Calculated properties

[r²SCAN+U+rVV10] Ba4CaCu2O6(CO3) [Cmm2]: magnetization M = 0.00 μ_B/atom
[r2SCAN] perovskite-type PrRh3B, (110)-oriented surface: surface energy γ = 1.98 J/m²
[Boltzmann equation in r²SCAN+rVV10, with Hg's mass set to 112.4] Mg2HgSe3 [Cc], temperature: 300, mass of: Hg, mass: 112.4: directionally averaged κ_L at 300 K from the r2SCAN phonon BTE with one element's mass altered = 1.62 W/mK, largest principal value of the r2SCAN BTE lattice thermal conductivity tensor at 300 K with the mass of one element artificially altered = 1.82 W/mK, κ_lat along the lowest-conductivity axis (T = 300 K, BTE, r²SCAN, mass of one atomic species changed) = 1.47 W/mK, lattice thermal conductivity anisotropy κ_max/κ_min at 300 K with one element's mass changed (BTE, r2SCAN) = 1.24, direction-averaged κ_L at 300 K without isotope scattering (r2SCAN phonon BTE, modified atomic mass for one element) = 1.64 W/mK, mean phonon Γ/ω at 300 K (r2SCAN BTE, atomic mass of one species altered) = 2.50 %
[r2SCAN] Ag2ZnGeTe4 [I-4]: volume per atom = 30.5 Å3/atom
[r2SCAN] La3YO6 [Ia-3], temperature: 300, grain: 20: c-axis phonon thermal conductivity κ_ph at T = 300 K (Boltzmann transport equation, r²SCAN meta-GGA) = 6.47 W/mK
[r2SCAN] Ag2MgSiTe4 [I-42m], (001)-oriented surface (remark: may be polar): surface energy γ = 0.74 J/m²
[r2SCAN] BaSrPb2O6 [Pmn21]: shear modulus μ = 55 GPa, elastic modulus (E) = 144 GPa
[r2SCAN] Nb2MoOs [Fm-3m]: incompressibility = 260 GPa
[r²SCAN, from the optical spectrum] CaZnBi2 [P4/nmm]: Drude plasma energy ħω_p = 4.78 eV
[r²SCAN+rVV10] ordered CdTe0.5S0.5 [P3m1]: calculated density = 5.39 g/cm^3, formation energy with respect to competing phases = 52 meV per atom, E_coh per atom = 2.66 eV per atom
[r2SCAN] Al5C3N [P63/mmc], (20-21)-oriented surface (remark: may be polar): surface energy γ = 2.03 J/m²
[r2SCAN] Nb3Ir [Pm-3n], (211) surface: work function φ = 4.00 eV
[r²SCAN+U] Cr3MoO6 [R3]: wavenumber of the lowest optical phonon at the Γ point = 226 1/cm
[the Boltzmann equation for a metal (on r²SCAN's electron-phonon coupling, with PBEsol's spin-orbit correction)] In3Te2Se2 [C2/m]: electron mean free path λ at 300 K (r2SCAN, with any SOC correction) = 4.6 nm, ρ_ph(300 K) = 79.09 μΩ cm, r2SCAN resistivity of a square wire of width 8 nm at 300 K, including any spin-orbit correction = 90.4 μΩ cm, Drude relaxation time at 300 K (r2SCAN, with any spin-orbit correction) = 5.6 fs, maximum-to-minimum directional resistivity ratio from r2SCAN with any spin-orbit coupling correction = 2.02, phonon-limited resistivity at 300 K along the most conductive direction (r2SCAN, with any spin-orbit correction) = 65.70 μΩ cm
[HSE06] Ag2GeTe2Se [Cmc21]: calculated E_g^dir = 0.69 eV, calculated E_g (with SOC) = 0.50 eV
[r2SCAN] half-Heusler TiPtGe [F-43m]: shear modulus μ = 67 GPa, elastic modulus (E) = 178 GPa